First-principles data

Compound, Space group, Theory, K_0 [GPa]
LaYAgZn, "P4mm, tetragonal", r²SCAN, 60
InSn₂Bi, "P4/mmm, tetragonal", r2SCAN+rVV10, 50
LaMnZn₁₁, "C2/m, monoclinic", r²SCAN, 86
MnAu5Al, P4/mmm, r²SCAN, 129
Sr₄PtZr₃O₁₂, "P1̄, triclinic", r²SCAN, 167
Ta₄FeCo, "I422, tetragonal", r²SCAN, 214
Y₅Ni₂In₄, "Pbam, orthorhombic", r²SCAN, 71
SrPbCdO₂Br₂, "Cm, monoclinic", r²SCAN, 40